DD-PBE0 on HSE06 geometries predicts that Li on Ga's site next to Mg on Ga's site in wurtzite GaN [P63mc] (charge -1, spin 1, about Cs symmetry) has a net spin magnetization summed over all Ga sites of -0.03 electrons, a net spin magnetization summed over all Li sites of 0.06 electrons, a net spin magnetization summed over all Mg sites of 0.01 electrons and a net spin magnetization summed over all N sites of 1.96 electrons.

r2SCAN on HSE06 geometries predicts that a strontium atom occupying a gallium lattice site ($\mathrm{Sr_{Ga}}$) in monoclinic gallia (net charge 0, electron spin 1/2, host Ga site with 6 bonds to O averaging 2.00 Å, symmetry close to C1) (remark: a lower, rearranged state exists) has a net spin magnetization summed over all Ga sites of -0.02 electrons, a net spin magnetization summed over all O sites of 1.01 electrons and a net spin magnetization summed over all Sr sites of 0.01 electrons.